Crystal; Space group; Method; Result
Bi2CaIn2Sn; Pmc2_1, no. 26; r2SCAN+rVV10; bismuth 6p density of states at the Fermi energy per eV per bismuth atom 0.29
BaMg3Pb2; C2/m, no. 12; r2SCAN; "barium 5d density of states at the Fermi energy per eV per barium atom 0.28; lead 6s density of states at the Fermi energy per eV per lead atom 0.031; lead 6p density of states at the Fermi energy per eV per lead atom 0.32"
Ca3LaSn2; Pmc2_1, no. 26; r2SCAN; "calcium 3d density of states at the Fermi energy per eV per calcium atom 0.31; lanthanum 5d density of states at the Fermi energy per eV per lanthanum atom 0.86; lanthanum 4f density of states at the Fermi energy per eV per lanthanum atom 0.071; tin 5s density of states at the Fermi energy per eV per tin atom 0.008; tin 5p density of states at the Fermi energy per eV per tin atom 0.16"
NbPt5Ti4; P4/mmm, no. 123; r2SCAN; "titanium 3d density of states at the Fermi energy per eV per titanium atom 0.81; niobium 4d density of states at the Fermi energy per eV per niobium atom 0.84; platinum 5d density of states at the Fermi energy per eV per platinum atom 0.24"
Mn2RhIr9; P4/mmm; r2SCAN; "manganese 3d density of states at the Fermi energy per eV per manganese atom 0.55; rhodium 4d density of states at the Fermi energy per eV per rhodium atom 0.83; iridium 5d density of states at the Fermi energy per eV per iridium atom 0.88"
PtRh4SnZn2; P4/mmm, no. 123; r2SCAN; "rhodium 4d density of states at the Fermi energy per eV per rhodium atom 0.67; platinum 5d density of states at the Fermi energy per eV per platinum atom 0.69; zinc 3d density of states at the Fermi energy per eV per zinc atom 0.009; tin 5s density of states at the Fermi energy per eV per tin atom 0.035; tin 5p density of states at the Fermi energy per eV per tin atom 0.090"
Sr4GaSn3; Pmm2; r2SCAN; "strontium 4d density of states at the Fermi energy per eV per strontium atom 0.26; gallium 4s density of states at the Fermi energy per eV per gallium atom 0.014; gallium 4p density of states at the Fermi energy per eV per gallium atom 0.44; tin 5s density of states at the Fermi energy per eV per tin atom 0.011; tin 5p density of states at the Fermi energy per eV per tin atom 0.16"
Hg2Na; P6/mmm, no. 191; r2SCAN; mercury 5d density of states at the Fermi energy per eV per mercury atom 0.006
Ba3O9ScTa2; P-3m1, no. 164; r2SCAN; "barium 5d density of states at the Fermi energy per eV per barium atom 0.069; scandium 3d density of states at the Fermi energy per eV per scandium atom 0.52; tantalum 5d density of states at the Fermi energy per eV per tantalum atom 1.05; oxygen 2p density of states at the Fermi energy per eV per oxygen atom 0.031"
Ca6GaSb2; P-62m, no. 189; r2SCAN+rVV10; "calcium 3d density of states at the Fermi energy per eV per calcium atom 0.28; gallium 4s density of states at the Fermi energy per eV per gallium atom 0.034; gallium 4p density of states at the Fermi energy per eV per gallium atom 0.083; antimony 5s density of states at the Fermi energy per eV per antimony atom 0.003; antimony 5p density of states at the Fermi energy per eV per antimony atom 0.039"
Heusler LiPd2Ge; Fm-3m; r2SCAN; "palladium 4d density of states at the Fermi energy per eV per palladium atom 0.35; germanium 4s density of states at the Fermi energy per eV per germanium atom 0.077; germanium 4p density of states at the Fermi energy per eV per germanium atom 0.59"
Au4Sc2Zn2Zr; Amm2, no. 38; r2SCAN; "scandium 3d density of states at the Fermi energy per eV per scandium atom 1.02; zirconium 4d density of states at the Fermi energy per eV per zirconium atom 1.24; gold 5d density of states at the Fermi energy per eV per gold atom 0.066; zinc 3d density of states at the Fermi energy per eV per zinc atom 0.009"